{"formula": "−2.5%-strained 3C-SiC(111) with 66.7% Br and 33.3% Cl coverage on its Si face", "xc": "DFT-PBEsol", "grafting reaction energy [eV per site]": 0.173}
{"formula": "GaN: GaN with 3 F added and 1 Ga removed, in charge state +1, structure 39f9b2", "xc": "PBEsol", "E − E_initial [eV]": 0.19}
{"formula": "hexagonal N₇Si₄SrY", "sg": "No. 186", "xc": "PBEsol, at the excited state's structure", "depth of the Ce³⁺ 5d level below the conduction band minimum [eV]": 0.33}
{"formula": "As-doped Si (30 nm, 1×10²¹ cm⁻³) on B-doped Si (1×10¹⁷ cm⁻³) annealed for 0.0025 s at 1250 °C at an interstitial supersaturation ratio of 2", "xc": "r2SCAN solubility by mass action in a pair-diffusion simulation", "activated dopant concentration at the surface [10¹⁹ cm⁻³]": 21.3}
{"formula": "Cs5PtTe", "sg": "R3m", "xc": "rev-vdW-DF2", "magnetization M [Bohr magnetons per atom]": 0.00}
{"formula": "monoclinic Ba₂Ga₂IrPt(100) surface", "sg": "No. 4", "xc": "r2SCAN+rVV10", "workfunction [eV]": 3.16}
{"formula": "GaP grown in a hydrogen ambient (10^−1 bar, 850 °C, anion share 0.3) with Zn at a doping level of 10^16.75 cm⁻³ and given a post-growth anneal at 550 °C", "xc": "HSE (33% exact exchange) defect energies in mass action", "base-10 logarithm of the hole concentration per cm³": 16.73, "log10 dopant solubility [cm^-3]": 19.10, "dopant chemical potential relative to saturation [eV]": -0.982}
{"formula": "orthorhombic Al₂Cu₂S₃Se", "sg": "No. 35", "xc": "HSE06+D3", "theoretical bandgap energy [eV]": 2.50}